Ti7Ge4 (space group R-3m) / DFT (PBEsol) / energy of formation -0.60 eV per atom
HfNb3Pt8 (space group Immm) / TM (remark: doubtful: it includes the strain energy of another functional's geometry) / energy of formation -0.74 eV per atom
C16H11IO (space group P1) / rVV10 / energy of formation -0.12 eV per atom
TiTe2 (space group P63/mmc) / r2SCAN+rVV10 (remark: doubtful: it includes the strain energy of another functional's geometry) / energy of formation -0.72 eV per atom [measured: TiTe2 (P-3m1): formation enthalpy -50.9 kcal/mol]